MS1 run on Pb2ZrSnO6 [P4/mmm] finished: strong-absorption onset (α = 10 μm⁻¹) = 3.721 eV, optical reflectivity at a wavelength of 589 nm = 20.14 %, index of refraction n for 589 nm light = 2.628, extinction coefficient k at 589 nm = 0.000, index of refraction n for 193 nm light = 2.311, extinction coefficient k at 193 nm = 2.067
OFR2 run on BaCdPt [P4/nmm], biaxially strained by +2.4% in the (001) plane, cell otherwise fixed finished: density of states N(E) averaged over approximately EF ± 0.2 eV = 0.288 states/eV per atom
DFT (PBEsol) run on YSe [Pm-3m] (remark: doubtful) finished: mean NN distance = 3.030 Å
DFT (PBEsol) run on TaHf7N4 [P3m1], -0.8% (0001) biaxial strain finished: volume = 15 Å³ per atom
HSE06 hybrid DFT run on V2Pd2GeSi [Pmc21] (remark: doubtful) finished: volume = 15 Å³ per atom
PET-OMat-S (machine-learned potential) run on Ga2Ge2Te7 [C2/m] finished: ΔEf = 0.0 eV per atom
r²SCAN+D3(BJ) run on ordered Ga0.25Al0.75P0.5Sb0.5 [Amm2] finished: hole eff. mass (directional harmonic avg.) = 0.238 m_0
r2SCAN meta-GGA run on Sc4Sb2AsP [P-3m1] finished: ΔEf = -1.4 eV per atom
rVV10 run on C2H12F6N6Ti [C2/m], biaxially strained by +2.4% in the (001) plane, cell otherwise fixed finished: calculated band gap Eg = 2.8 eV
r2SCAN meta-GGA run on SrPtCuGa2 [P4/nmm], +1.5% biaxial strain in the (001) plane finished: ε⊥ (normal to the (001) plane) = -2.186 %
r2SCAN meta-GGA run on GdNiSb2 [P4/nmm] finished: magnetic moment per atom = 1.8 μ_B/atom
DFT (PBEsol) run on AlBiS [Cmc21], biaxially strained by -3% in the (001) plane, cell otherwise fixed (remark: doubtful) finished: strain energy Es = 16.62 meV per atom
PET-OMat-S (machine-learned potential) run on Hf3GaC [Pm-3m] (remark: without LO-TO splitting) finished: highest phonon wavenumber at q = 0 (without LO–TO splitting) = 614 cm⁻¹
r2SCAN meta-GGA run on Zr3GaN [Cmcm], [001] axis strained uniaxially by -1% finished: density of states N(E) averaged over approximately EF ± 0.2 eV = 0.535 states/eV per atom, strain energy Es = 1.333 meV per atom, applied uniaxial stress (σ > 0 for tension) = -2.439 GPa
DFT (PBEsol) run on ordered Sn0.5Ge0.5 [Amm2] finished: volume = 23 Å³ per atom
MACE-MPA-0 (machine-learned potential) run on Ba2Mg2As2O [I4/mmm] finished: ΔEf = -1.4 eV per atom